{"formula": "amorphous In-Ga-Zn-O (In:Ga:Zn = 3:1:2)", "case": "O atom (bonded to 1 Ga and 3 Zn; 3.57 Å from the defect) at interstitial H (charge -1; as a hydroxyl; nearest metals In at 2.7 Å, In at 2.8 Å, In at 2.8 Å, Ga at 2.9 Å and Zn at 3.3 Å)", "xc": "r2SCAN", "remark": "such values missed their lab check; a learned potential made the glass; it may ionize in a larger cell; metals trap two of the electrons, and in HSE06 such forms are almost never as stable as charge +1", "¹⁷O quadrupolar coupling constant C_Q [MHz]": -2.43, "EFG asymmetry parameter η": 0.15}
{"formula": "intact Hf–O bond near the amorphous HfO2/amorphous In2O3 interface", "case": "2.0 Å into the amorphous HfO2 from interface 1, total charge 0, reaction: Hf-O + H2 → Hf-H + H-O", "xc": "r2SCAN", "remark": "one path at one site in one model; may include a change elsewhere in the stack; not checked against measurements", "Ea (forward) [eV]": 0.83, "backward barrier [eV]": 0.51, "ΔE_rxn [eV]": 0.32}
{"formula": "wurtzite Al0.67Sc0.33N with Be on 12.5% of the cation sites and compensating vacancies on 4.17% of the N sites", "case": "zero stress, one Al26Sc16Be6N46 special quasirandom structure (SQS), single-domain", "xc": "r²SCAN+rVV10", "remark": "this method missed its lab check", "piezoelectric coefficient d33 [pm/V]": 29.1, "piezoelectric coefficient d31 [pm/V]": -9.8, "piezoelectric coefficient d15 [pm/V]": -1.6, "d33,f with in-plane substrate clamping, along c [pm/V]": 15.76}
{"formula": "AlN (wurtzite), Lu content 16.7% of cation sites", "case": "(0001) epitaxial film, biaxial strain of 0%, alloy modelled by one Al40Lu8N48 SQS, spatially uniform P reversal passing through hexagonal BN-like layers", "xc": "HSE06 on r²SCAN+rVV10 geometries", "remark": "not checked against measurements", "ferroelectric switching energy barrier [meV per formula unit]": 387.4}
{"formula": "tantalum nitride (TaN)", "sg": "P-6m2, No. 187", "case": "self-supporting film (orientation (0001), thickness 0.72 nm), 5-atomic-layer slab, Ta termination on both surfaces, ordered Cl overlayer adsorbed on the upper one at a coverage of 6.7 atoms/nm²", "xc": "RPBE on rescaled r²SCAN geometries", "remark": "this method missed its lab check on elements' work functions", "work function Φ averaged over both faces [eV]": 4.49}
{"formula": "bare Ru(0001)", "case": "inhibitor layer of ethanethiol (bound by EtSH → C2H5S* + ½ H2), 1.57 nm² cell", "xc": "r²SCAN+rVV10", "remark": "this method missed its lab check on layers' densities and losses", "coverage-dependent reaction energy per added molecule (0 to 0.6 molecules per nm²) [eV]": -2.73, "coverage-dependent reaction energy per added molecule (0.6 to 1.3 molecules per nm²) [eV]": -2.64, "coverage-dependent reaction energy per added molecule (1.3 to 1.9 molecules per nm²) [eV]": -2.56, "coverage-dependent reaction energy per added molecule (1.9 to 2.5 molecules per nm²) [eV]": -2.48, "coverage-dependent reaction energy per added molecule (2.5 to 3.8 molecules per nm²) [eV]": -2.39, "coverage-dependent reaction energy per added molecule (3.8 to 4.4 molecules per nm²) [eV]": -2.29}
{"formula": "Re(0001) at a terrace loading of 8.6 F/nm²", "case": "etch step *ReF5 + *F → ReF6(g) (the Re is an adatom, and takes F from the terrace), periodic surface cell, 1.05 nm² in area", "xc": "r²SCAN+rVV10", "remark": "not checked against measurements", "reaction energy with the adsorbed products as the final state [eV]": 1.46, "energy of reaction forming the adsorbed product, lowest-energy structure found [eV]": 1.36}
{"formula": "O vacancy occupied by two H in amorphous In-Zn oxide with In:Zn = 2:1", "case": "mean across sites", "xc": "r2SCAN", "remark": "a learned potential made the glass; not checked against measurements; in r2SCAN it would probably ionise first at some sites", "min. hopping barrier (single hop), H moving among metals, charge state 0 [eV]": 0.85}
{"formula": "a-GeS2", "case": "one Ar atom, most stable location in one simulation box, center-to-nearest-atom distance in undisturbed glass: 3.25 Å, shortest contact: Ar···Ge 3.40 Å", "xc": "r²SCAN+rVV10", "remark": "not checked against measurements; a learned potential made the glass", "gas insertion energy E_ins (w.r.t. the free gas, negative for binding) [eV]": -0.18, "zero-point correction to the dissolution energy [eV]": 0.01}
{"formula": "reaction TaCp(CO)3* → TaCp(CO)2* + CO* on Al-terminated Al3Ta(110)", "xc": "RPBE//rev-vdW-DF2", "remark": "this method puts whole depositions too far uphill", "ΔE of reaction with adsorbates at infinite separation [eV]": -0.27}
{"formula": "zinc-blende Si0.5Ge0.5", "case": "point defect Ta_{Si}, alloy with ordered site occupancy, spin-only moment 1 μ_B at charge state 0, 2 μ_B at charge state -1", "xc": "HISS", "remark": "such values missed their lab check", "structural relaxation energy of the q = 0 state from the atomic positions of the q = -1 state [eV]": 0.03, "electron–phonon coupling strength (Huang–Rhys factor) in charge state 0, from the geometry of charge state -1": 1.6, "effective vibrational energy ħΩ of the charge 0 state along the 0/-1 configuration coordinate [meV]": 21, "structural relaxation energy of the q = -1 state from the atomic positions of the q = 0 state [eV]": 0.03, "electron–phonon coupling strength (Huang–Rhys factor) in charge state -1, from the geometry of charge state 0": 1.6, "effective vibrational energy ħΩ of the charge -1 state along the 0/-1 configuration coordinate [meV]": 21}
{"formula": "monoclinic ZrO2", "case": "(C_{O} + C_{O}) complex, ground-state configuration in each charge state", "xc": "r2SCAN", "remark": "its two charges lie on unlike sites or axes; not checked against measurements", "E(0/+) - E_VBM [eV]": 3.04, "rate of change with pressure of ET − EV for the (+1/0) level [meV/GPa]": 43, "pressure coefficient of the depth of the (+1/0) charge transition level below the conduction band edge [meV/GPa]": -43}